{"compound": "Pb7 Se6 Te1", "space_group": "C2/m", "method": "r²SCAN", "volume [Å³/atom]": 30.2}
{"compound": "Bi1 Ir1 S1", "space_group": "P213", "system": "under uniaxial strain of -2.4% in the [001] direction", "method": "vdW-DF-cx", "calculated band gap [eV]": 0.82}
{"compound": "Au1 Fe2 Ni4", "space_group": "Imm2", "method": "HSE06", "density of states within about 0.2 eV of the Fermi level [states/eV per atom]": 0.310, "spin polarisation near the Fermi level [%]": -38.57, "largest spin moment on one atom [μB]": 3.367}
{"compound": "Co1 Fe1 Ga1 V1", "space_group": "P4/nmm", "method": "PBEsol+DMFT", "largest lasting moment of a d shell in the paramagnet [μB]": 0.502, "largest instantaneous moment of a d shell [μB]": 1.808, "mass enhancement of the quasiparticles": 1.816}
{"compound": "MgAg2SiTeSe3", "space_group": "Cc", "method": "r²SCAN", "formation energy [eV/atom]": -0.38}
{"compound": "BaZrSnO5", "space_group": "C2/c", "method": "HSE06+BSE", "reflectance at 589 nm [%]": 11.81, "refractive index at 589 nm": 2.047}
{"compound": "Mo2IrCu2Pt3", "space_group": "Pmm2", "method": "GGA-PBEsol", "lowest optical phonon at the zone centre (negative if imaginary) [cm⁻¹]": 54.77}
{"compound": "Al3 As2 B3 N4", "space_group": "P3m1", "method": "PET-OMAD-S (machine-learned potential)", "lowest optical phonon at the zone centre (negative if imaginary) [cm⁻¹]": -57.14}
{"compound": "C30H15IN9", "space_group": "P1", "system": "under an applied pressure of 1 GPa", "method": "rVV10", "longest distance from I to its first shell of neighbours [Å]": 2.107, "change in volume [%]": -6.573}
{"compound": "H2 Pb1 Sr3", "space_group": "Cmcm", "method": "r²SCAN", "formation energy [eV/atom]": -0.70}
{"compound": "Cd2 O4 Si1", "space_group": "I4/mmm", "system": "lattice parameters set to Ca2SiO4 values", "method": "r²SCAN", "calculated smallest direct gap [eV]": 2.595}
{"compound": "Co3 Pd5", "space_group": "P4/mmm", "system": "(001) in-plane biaxial strain of +3%, no out-of-plane cell relaxation", "method": "HSE06", "density of states within about 0.2 eV of the Fermi level [states/eV per atom]": 0.322, "spin polarisation near the Fermi level [%]": -38.19, "largest spin moment on one atom [μB]": 2.495}
{"compound": "YV2Ru3", "space_group": "P4/mmm", "method": "MACE-MPA-0 (machine-learned potential)", "lowest optical phonon at the zone centre (negative if imaginary) [cm⁻¹]": 72.64}
{"compound": "C8H6BrN3O2", "space_group": "P-1", "system": "under an applied pressure of 1 GPa", "method": "r2SCAN+D3(BJ)", "lattice constant a [Å]": 4.574, "lattice constant b [Å]": 9.344, "lattice constant c [Å]": 9.486, "density [g/cm³]": 2.119, "mean distance to the nearest neighbour [Å]": 1.215, "longest distance from N to its first shell of neighbours [Å]": 1.429}
{"compound": "anticotunnite Mg2Ge", "system": "under biaxial strain of +1.6% in the (001) plane", "method": "r²SCAN", "lattice constant a [Å]": 7.158, "lattice constant b [Å]": 4.273, "lattice constant c [Å]": 7.977, "density [g/cm³]": 3.301, "mean distance to the nearest neighbour [Å]": 2.695, "shortest distance from Ge to its first shell of neighbours [Å]": 2.646, "measured": "unstrained Mg2Ge (antifluorite, Fm-3m): density = 3.08 g/cm³"}
{"compound": "TlSe-type InGaTe2", "space_group": "I4/mcm", "system": "+1% uniaxial strain along [100]", "method": "r²SCAN", "lattice constant c [Å]": 6.775, "density [g/cm³]": 5.879, "mean distance to the nearest neighbour [Å]": 2.837, "shortest distance from Te to its first shell of neighbours [Å]": 2.653, "longest distance from Te to its first shell of neighbours [Å]": 2.653, "mean transverse strain [%]": -0.251}
{"compound": "Ga2 Ge1 Ir4 Si1 Sr4", "space_group": "I4mm", "system": "under uniaxial strain of -1.2% in the [100] direction", "method": "TM", "density of states within about 0.4 eV of the Fermi level [states/eV per atom]": 0.495}
{"compound": "Al3 Co1 Ni2", "space_group": "P4/mmm", "method": "HSE06", "density of states within about 0.2 eV of the Fermi level [states/eV per atom]": 0.244}
{"compound": "Ag1 Au3 Ni8", "space_group": "P-6m2", "method": "GGA-PBEsol", "remark": "doubtful: two programs disagree under PBEsol", "spin polarisation near the Fermi level [%]": -45.60}
{"compound": "Ir2 Ni1 Os1 Ta2 Zn2", "space_group": "P-4m2", "method": "r²SCAN", "remark": "doubtful: it relaxed to a cell whose proportions differ from the given one's by over 8%", "volume [Å³/atom]": 14.5}
{"compound": "A15 V3Pd", "space_group": "Pm-3n", "method": "r²SCAN", "Poisson's ratio (Hill average)": 0.317, "longitudinal speed of sound in a polycrystal [km/s]": 6.495, "transverse speed of sound in a polycrystal [km/s]": 3.363, "elastic Debye temperature [K]": 468.3}
{"compound": "Pt1 Sn1 Te6 V1", "space_group": "Cm", "method": "LDA", "remark": "doubtful: it includes the strain energy of another functional's geometry", "formation energy [eV/atom]": -0.16}
{"compound": "As2 S1 Se2", "space_group": "C2/m", "method": "rMS-RPBEl", "mean electron effective mass [m_e]": 0.16}
{"compound": "Cd2Al2SiGeO8F2", "space_group": "C2", "system": "-2.4% uniaxial strain along [010], other dimensions held", "method": "DSH", "calculated smallest direct gap [eV]": 6.464}